r2SCAN+rVV10 gives C15 NdMg2(110) grown on cubic ZnS(110) a d_min (film–substrate) of 2.46 angstrom and an interface dipole potential of -1.31 eV.
r2SCAN+rVV10 predicts that cubic Ir(111) grown on cubic PbTe(100) has a d_min (film–substrate) of 2.63 angstrom and an interface dipole potential of 1.69 eV.
r2SCAN+rVV10 gives fcc Cu(111) grown on orthorhombic GeF2(101) a d_min (film–substrate) of 2.28 angstrom and an interface dipole potential of 0.687 eV.
r2SCAN+rVV10 gives Pm-3m TaIr3(111) on C2/c Nb2O5(100) a d_min (film–substrate) of 1.95 angstrom and an interface dipole potential of -0.238 eV.
r2SCAN+rVV10 gives orthorhombic ScGe2(021) grown on hexagonal CaIn2P2(10-10) a d_min (film–substrate) of 2.35 angstrom and an interface dipole potential of 0.860 eV.
r2SCAN+rVV10 gives trigonal Ta2C(0001) grown on cubic BeS(110) a d_min (film–substrate) of 2.45 angstrom and an interface dipole potential of 0.803 eV.
r2SCAN+rVV10 predicts that hexagonal Tc(10-10) grown on rock-salt MgO(100) has a d_min (film–substrate) of 2.22 angstrom and an interface dipole potential of 1.75 eV.
r2SCAN+rVV10 gives fcc Pt(110) grown on cubic ZnS(110) a d_min (film–substrate) of 2.28 angstrom and an interface dipole potential of 0.902 eV.
r2SCAN+rVV10 gives cubic TaC(100) grown on hexagonal BeO(10-10), fit 2 a d_min (film–substrate) of 2.14 angstrom and an interface dipole potential of 0.0375 eV.
r2SCAN+rVV10 predicts that P42/mnm RuO2(101) on P21/c ZrO2(110) has a d_min (film–substrate) of 2.04 angstrom and an interface dipole potential of 0.769 eV.
r2SCAN+rVV10 gives orthorhombic FeAl3Si2(001) grown on β-SiB3(100) a d_min (film–substrate) of 2.15 angstrom and an interface dipole potential of -0.913 eV.
r2SCAN+rVV10 gives tetragonal TaO2(100) grown on cubic Lu2O3(110) a d_min (film–substrate) of 1.88 angstrom and an interface dipole potential of 2.42 eV.
r2SCAN+rVV10 gives bcc W(110) grown on cubic BP(110) a d_min (film–substrate) of 2.22 angstrom and an interface dipole potential of -0.0893 eV.
r2SCAN+rVV10 gives hexagonal Hf(0001) grown on trigonal CaO2H2(0001) a d_min (film–substrate) of 2.17 angstrom and an interface dipole potential of 3.37 eV.
r2SCAN+rVV10 predicts that fcc Al(110) grown on monoclinic MgV2O6(001) has a d_min (film–substrate) of 1.78 angstrom and an interface dipole potential of -0.298 eV.
r2SCAN+rVV10 predicts that tetragonal NbPd3(001) grown on orthorhombic CaTiO3(010) has a d_min (film–substrate) of 2.02 angstrom and an interface dipole potential of 3.22 eV.
r2SCAN+rVV10 predicts that bcc Mo(110) grown on tetragonal BaSrTi2O6(100) [perovskite (110)] has a d_min (film–substrate) of 2.06 angstrom and an interface dipole potential of 0.751 eV.
r2SCAN+rVV10 gives fcc Al(111) grown on orthorhombic Ba2ZnSb2(010) a d_min (film–substrate) of 2.81 angstrom and an interface dipole potential of 1.53 eV.
r2SCAN+rVV10 predicts that fcc Rh(111) grown on cubic LaNi2(111) has a d_min (film–substrate) of 2.56 angstrom and a Φ(Rh) − Φ(LaNi2) of 1.91 eV.
r2SCAN+rVV10 gives cubic ZrRu(100) grown on monoclinic HfO2(11-1) a d_min (film–substrate) of 2.10 angstrom and an interface dipole potential of 0.578 eV.
r2SCAN+rVV10 predicts that WC-type MoP(10-10) grown on cubic KCl(100) has a d_min (film–substrate) of 3.69 angstrom and an interface dipole potential of 0.375 eV.
r2SCAN+rVV10 predicts that rock-salt LiF(100) grown on cubic Cu3NbSe4(100) has a d_min (film–substrate) of 1.93 angstrom.
r2SCAN+rVV10 predicts that cubic Ir(111) grown on trigonal SrMg2N2(0001) has a d_min (film–substrate) of 1.93 angstrom and an interface dipole potential of 2.52 eV.
r2SCAN+rVV10 predicts that cubic InAs(110) grown on cubic Y3Al5O12(110) has a d_min (film–substrate) of 2.13 angstrom.
r2SCAN+rVV10 predicts that orthorhombic RuB2(100) grown on monoclinic Y2SiO5(11-1) has a d_min (film–substrate) of 1.40 angstrom and an interface dipole potential of 2.50 eV.
r2SCAN+rVV10 gives fcc Au(111) grown on scheelite-type SrZnF4(101) a d_min (film–substrate) of 2.43 angstrom and an interface dipole potential of -0.623 eV.
r2SCAN+rVV10 predicts that rock-salt TbAs(100) grown on cubic CaS(100) has a d_min (film–substrate) of 2.88 angstrom and an interface dipole potential of 0.793 eV.
r2SCAN+rVV10 predicts that bcc W(110) grown on orthorhombic YAlO3(001) has a d_min (film–substrate) of 2.04 angstrom and an interface dipole potential of 1.80 eV.
r2SCAN+rVV10 gives cubic ZrN(100) grown on cubic RbF(100) a d_min (film–substrate) of 2.24 angstrom and an interface dipole potential of 2.27 eV.
r2SCAN+rVV10 predicts that fcc Au(111) grown on tetragonal ZnGa2S4(100) has a d_min (film–substrate) of 2.37 angstrom and an interface dipole potential of -0.780 eV.
r2SCAN+rVV10 predicts that hexagonal Mg(0001) grown on TiSi2(010) (Cmcm) has a d_min (film–substrate) of 2.64 angstrom and a Φ(Mg) − Φ(TiSi2) of -1.39 eV.
r2SCAN+rVV10 predicts that hexagonal Ti(0001) grown on zinc-blende ZnTe(110) has a d_min (film–substrate) of 2.54 angstrom and an interface dipole potential of 0.844 eV.